Calculated properties

| formula | symmetry | functional | remark | ΔH_f [eV/atom] | lab value |
|---|---|---|---|---|---|
| LaY3Zr4O14 | R-3m | LAK | doubtful: it includes the strain energy of another functional's geometry | -3.87 | - |
| ordered Hf0.25Zr0.75N | Pm-3m, No. 221 | DFT (r2SCAN) | - | -1.93 | - |
| ordered Zn0.8Cd0.2S0.2Se0.4Te0.4 | Cm, No. 8 | DFT (PBE) | - | -0.59 | - |
| ordered PtNiSi0.5Ge1.5 | I4mm, No. 107 | PET-OMat-S (machine-learned potential) | - | -0.30 | - |
| Pb2Mo | P6422, No. 181 | MACE-MPA-0 (machine-learned potential) | - | 0.75 | - |
| Ti4LaSr2NaO12 | P-42m, No. 111 | MACE-MPA-0 (machine-learned potential) | - | -3.23 | - |
| SnS2 | Fd-3m | DFT (PBE) | doubtful: it includes the strain energy of another functional's geometry | -0.38 | SnS2 (P-3m1): formation enthalpy = -154 kJ/mol (298 K) |
| WNbHf2O8 | P1, No. 1 | DFT (PBE) | - | -2.76 | - |
| SiGe | Iba2 | DFT (PBE) | - | 0.18 | - |
| ZrHfO4 | I-4m2 | revPBE | doubtful: it includes the strain energy of another functional's geometry | -3.35 | - |
| FeTeSe | Pmn21, No. 31 | DFT (PBEsol) | - | -0.34 | - |
| Al2NP | R3m | PET-OMat-S (machine-learned potential) | - | -0.70 | - |